Crystal & Space group & Case & Functional & d_min(He-Ti) [Å] & d_min(He-Si) [Å] & d(He–V_Si) with the vacancy at the nearest ideal Si site [Å] \\
\hline
TiSi2 & Cmcm & He trapped at a vacancy of Si, the lowest of the inequivalent Si sites, He next to 6 Ti and 6 Si & DFT (r2SCAN) & 2.58 & 2.58 & 0.55 \\